Calculated properties

Q: What does r²SCAN+rVV10 give for RuO4 adsorbed on amorphous HfO2 with 6.7 F per nm² (coverage 0.84 per nm², intact) (remark: not checked against measurements; the gap nearly closes, so it's sensitive to the cell and method; one small patch, and a learned potential made the glass; the surface is metastable, as it has a lower form)?
A: The adsorption energy (negative if bound) is -1.06 eV.

Q: What does PBEsol ΔSCF on r²SCAN+rVV10 geometries give for an N atom (in C3H9AlN; bonded to 3 C and Al) of reacted AlH3(NMe3) (split into C3H11AlN (on Ir and O) and H (on Ir)) on Ir(111), with a quarter layer of O in fcc hollows (2×2) (coverage 0.98 per nm²) (remark: its lab check passed, but had no case like this; other products may be lower; the hole is probably overscreened in this small cell)?
A: The BE(N 1s) relative to the Fermi edge with single-line experimental calibration is 401.69 eV.